Calculated properties

| crystal | space group | case | method | remark | result | experimental value |
|---|---|---|---|---|---|---|
| monoclinic Y₂RuO₆ | C2, #5 | - | DFT (r2SCAN) | the magnetic order is undecided | magnetization M 0.22 μ_B/atom | - |
| triclinic Y₂BiO₅ | P1̄, #2 | - | r2SCAN+rVV10 | - | enthalpy of formation -2.90 eV/atom | - |
| orthorhombic AlPO₄ | Pna2₁, #33 | - | hybrid DFT (HSE06) | - | calculated minimum direct band gap 7.53 eV | - |
| trigonal BiMnV₂Te₂ | P3̄m1, #164 | - | r2SCAN+rVV10 | - | enthalpy of formation -0.35 eV/atom | - |
| HfTi2Co4Sn2Sb | Imm2 | - | DFT (PBEsol) | - | B_0 161 GPa | - |
| chalcopyrite BeSiN₂ (110) surface | - | - | DFT (r2SCAN) | - | γ_surf 2.72 J m-2 | - |
| monoclinic Cr₂SnTe₅ | C2/m, #12 | - | r2SCAN+rVV10 | - | maximum local magnetic moment 3.37 μ_B; magnetization 0.00 T; magnitude of the spin polarization at the Fermi level 0.00 %; magnetic energy difference ΔE = E_other − E_FM (lowest-energy other order) -7 meV per magnetic atom | - |
| orthorhombic SmSF | Cmme, #67 | - | r2SCAN+rVV10 | 4f moments left out | magnetization M 0.00 μ_B/atom | - |
| monoclinic Ba₄Zn₃Fe₂Si₃O₁₆ | P2₁, #4 | - | hybrid DFT (HSE06) | - | calculated energy band gap 4.45 eV | - |
| tetragonal Pb₂TiO₄ | P4/nmm, #129 | - | r2SCAN+rVV10 | - | ρ 7.40 g/cm3; formation energy ΔE_cp relative to the most competing phases 243 meV atom⁻¹; cohesive energy (E_coh) 5.20 eV/atom; N(E_F) 0.30 per eV per atom | - |
| HgTeS3 | R3c | - | DFT (r2SCAN) | - | cell volume per atom 28.3 Å³ per atom | - |
| cubic LiIn₄GeBi₃ (311) surface | P4̄3m, #215 | - | r2SCAN+rVV10 | - | γ_surf 0.63 J m-2 | - |
| monoclinic ordered Hg₀.₂Zn₀.₈Se (101) surface | P2₁, #4 | - | r2SCAN+rVV10 | - | γ_surf 0.45 J m-2 | - |
| MgMn7H6 | Fm-3m | - | DFT (r2SCAN) | - | ρ 5.43 g/cm3; formation energy ΔE_cp relative to the most competing phases 101 meV atom⁻¹; cohesive energy (E_coh) 2.74 eV/atom; N(E_F) 0.22 per eV per atom | - |
| pyrite-type OsTe₂ | - | - | DFT (r2SCAN) | - | ρ 11.07 g/cm3; formation energy ΔE_cp relative to the most competing phases 15 meV atom⁻¹; cohesive energy (E_coh) 4.35 eV/atom; N(E_F) 0.02 per eV per atom | - |
| tetragonal Mn₂CoAlC | P4/mmm, #123 | - | DFT (r2SCAN) | - | cell volume per atom 11.7 Å³ per atom | - |
| tetragonal ThMn₄C₄ (211) surface | I4/m, #87 | - | DFT (r2SCAN) | - | workfunction 3.06 eV | - |
| orthorhombic MgV | Pmmn, #59 | non-spin-polarized | DFT (r2SCAN) | - | enthalpy of formation 0.57 eV/atom | - |
| tetragonal Sr₂Fe₃O₆Te | I4/mmm, #139 | - | hybrid DFT (HSE06) | - | calculated energy band gap 2.34 eV | - |
| tetragonal CaYFe₄Si₄ | P4/mmm, #123 | - | DFT (PBEsol) | - | cell volume per atom 14.7 Å³ per atom | - |
| orthorhombic Ta₁₄NbRh (111) surface | Cmmm, #65 | - | DFT (r2SCAN) | - | γ_surf 2.58 J m-2 | - |
| monoclinic Fe₇O₇(OH)₅ | Cm, #8 | - | r2SCAN+U+rVV10 | - | enthalpy of formation -1.42 eV/atom | - |
| cubic AgBr | F4̄3m, #216 | - | hybrid DFT (HSE06) | - | calculated minimum direct band gap 2.43 eV | AgBr (phase not stated): smallest direct gap 4.44 eV (4.2 K, exciton peak plus binding energy, optical absorption) |
| monoclinic PbHfO₄ | P2/c, #13 | - | DFT (r2SCAN) | - | magnetization M 0.00 μ_B/atom | - |